Simulation summary

AgIn4(001) (I4/m, No. 87), thickness t = 4.9 Å by r2SCAN => average nearest-neighbour interatomic distance 2.988 Å, vertical distance between the film's topmost and bottommost nuclei 2.634 Å, shortest interatomic distance 2.988 Å
LiP (P21/c), (010) surface, 4.9 Å film by r2SCAN => average nearest-neighbour interatomic distance 2.287 Å, vertical distance between the film's topmost and bottommost nuclei 3.573 Å, shortest interatomic distance 2.082 Å
TaRh2(001) (Cmcm, No. 63), thickness t = 3.9 Å by r2SCAN => average nearest-neighbour interatomic distance 2.524 Å, vertical distance between the film's topmost and bottommost nuclei 2.252 Å, shortest interatomic distance 2.514 Å
Ti3TaC2N2(11-20) (R-3m, No. 166), thickness t = 7.6 Å by r2SCAN => average nearest-neighbour interatomic distance 2.051 Å, vertical distance between the film's topmost and bottommost nuclei 6.208 Å, shortest interatomic distance 1.981 Å
Zr2CoSi2(010) (C2/m, No. 12), thickness t = 3.8 Å by r2SCAN => average nearest-neighbour interatomic distance 2.409 Å, vertical distance between the film's topmost and bottommost nuclei 2.557 Å, shortest interatomic distance 2.252 Å
VWTaC3(11-20) (P3m1, No. 156), thickness t = 6.1 Å by r2SCAN => average nearest-neighbour interatomic distance 2.017 Å, vertical distance between the film's topmost and bottommost nuclei 4.749 Å, shortest interatomic distance 1.945 Å
ordered MoTe1.25Se0.5S0.25, two-dimensional crystal by HSE06 => average nearest-neighbour interatomic distance 2.548 Å, vertical height h between the lowest and highest atoms 3.762 Å, cell parameter a 6.797 Å, unit-cell parameter b 11.75 Å, average distance between S and its 3 nearest neighbours 2.391 Å, average distance between Te and its 3 nearest neighbours 2.700 Å
ordered MgZr0.5Ti0.5, (110)-oriented film, approx. thickness 8 Å, Li instead of the outermost Mg by PBEsol => average nearest-neighbour interatomic distance 2.874 Å, vertical height h between the lowest and highest atoms 6.610 Å, distance from a substituted site to the nearest host atom in the film 2.966 Å